{"compound": "MgZnTe2", "space_group": "Pmn21", "method": "LDA+U", "calculated band gap [eV]": 1.5}
{"compound": "CdI2-type MgBr2", "system": "with -0.5% equibiaxial strain applied parallel to (0001)", "method": "PBE+D3(BJ)", "lattice constant a [Å]": 3.795, "lattice constant c [Å]": 6.283, "measured": "unstrained MgBr2 (CdI2 type (C6), P-3m1): a = 3.83, c = 6.27 Å"}
{"compound": "BiVN2F2", "space_group": "Cmmm", "system": "(010) surface, 3.8 Å film", "method": "PBE", "mean distance to the nearest neighbour [Å]": 1.993, "distance between the film's outermost nuclei [Å]": 2.398, "shortest distance between two atoms [Å]": 1.854}
{"compound": "rhombohedral Sb2Se2Te", "space_group": "R3m", "system": "two-dimensional crystal, 3L", "method": "PBE+D3(BJ)", "cleavage energy [J/m²]": 0.5}
{"compound": "2H-WTe2", "system": "two-dimensional crystal, 2L", "method": "PBE+rVV10L", "electron affinity [eV]": 3.7}
{"compound": "orthorhombic SnSi2CGe2(100) surface", "space_group": "Imm2", "system": "5.4 Å thick", "method": "LDA", "work function [eV]": 4.9}
{"compound": "2H-AlP(10-10) surface", "system": "13.4 Å thick", "method": "PBEsol", "ionization energy [eV]": 5.7}
{"compound": "LuInAsCl", "system": "neutral As-on-In antisite in a sheet, 36-atom cell, from the pure elements", "method": "PBEsol", "formation energy [eV]": 1.3}